crystal; space group; system; theory; remark; result; experiment
tetragonal AuV₈; I4/mmm; (100) slab, film 17.7 angstroms in thickness; PBEsol; doubtful: a missing or small moment may come from starting with too little spin, or none; WF 4.06 eV; -
orthorhombic Zr₂BN; Cmcm; -; PBEsol; -; formation energy -1.38 eV atom⁻¹; -
monoclinic Pt₂V₂SSe₇; Pm; neutral vacant selenium site (site 1 of 7), 24-site supercell; PBEsol+DMFT; -; "max. long-lived d moment (PM state) 1.033 μ_B; maximum instantaneous local moment of a d shell 1.990 μ_B"; -
tetragonal Pd₇LaAs₂; I4/mmm; (100) slab, film 6.2 angstroms in thickness; HSE06; -; electronic DOS in a window of about ±0.2 eV centered on the Fermi energy 0.277 states/eV per atom; -
tetragonal CoIr₂V; P4/mmm; niobium atom occupying a vanadium lattice site, 1 in every 8 substituted; r²SCAN; -; substitutional energy -0.12 eV; -
Bi₃Pd₂Sr₂; -; (100)-oriented film, film thickness ~11 Å, plane indexed on the ordered lattice, Sb replacing the outermost Bi atoms; vdW-DF-cx; doubtful; WF 3.25 eV; -
monoclinic Pt₂RhSc; C2/m; -; r²SCAN; -; "electronic DOS in a window of about ±0.4 eV centered on the Fermi energy 0.765 states/eV per atom; isotropic shear modulus μ (Hill approximation) 110.5 GPa; polycrystalline Young's modulus (Hill) 283.3 GPa; νH 0.281; vL (polycrystal) 5.003 km/s; transverse wave speed cT in a polycrystalline solid 2.760 km/s"; -
tetragonal GeO₂; I4/m; vanadium atom occupying a germanium lattice site, V doping level: 12.5%; r2SCAN50; doubtful; computed max. energy gap near EF 7.210 eV; undoped GeO2 (rutile, P42/mnm): band gap = 4.68 eV
orthorhombic Mo₄W₂Nb; Fmmm; (110) slab, film 5.1 angstroms in thickness; r2SCAN+SOC; -; electronic DOS in a window of about ±0.2 eV centered on the Fermi energy 0.950 states/eV per atom; -
monoclinic MgBa₂B₂S₆; C2/m; (100) slab, film 9.9 angstroms in thickness; LDA; doubtful: it includes the strain energy of another functional's geometry; E_surf 0.54 J/m2; -
monoclinic AlGa₄In; C2/m; -; PBEsol; -; formation energy 0.06 eV atom⁻¹; -
trigonal RhRb₂F₆; P3̄m1; neutral vacant rubidium site, 27-site supercell; PBEsol; -; "electronic DOS in a window of about ±0.4 eV centered on the Fermi energy 0.539 states/eV per atom; spin polarisation in the vicinity of the Fermi level -75.74 %; total spin moment per cell 4 μ_B; highest spin magnetic moment among all atomic sites 0.745 μ_B"; -
NiAs-type AlP; P6₃/mmc; iridium atom occupying an aluminum lattice site, Ir doping level: 6.25%; LDA; -; electronic DOS in a window of about ±0.4 eV centered on the Fermi energy 0.156 states/eV per atom; -
VTiSi4; F222; -; rMS-RPBEl; -; electronic DOS in a window of about ±0.2 eV centered on the Fermi energy 0.321 states/eV per atom; -
rhombohedral GaIn₄As₅; R3m; (112̄0) slab, film 6.4 angstroms in thickness; r²SCAN; -; E_vac − E_VBM 5.17 eV; -
LaPt4Zn6; P-6m2; Au substituting for Zn (11-fold site), 1 in 18; PET-OMAD-S (machine-learned potential); -; substitutional energy 0.62 eV; -